Co2CuAuIn3Al3 [Pm] by LAK (remark: doubtful: it includes the strain energy of another functional's geometry) -> ΔE_mix vs. Pm Co2Au2In3Al3 and Pm Co2Cu2In3Al3 21.78 meV per atom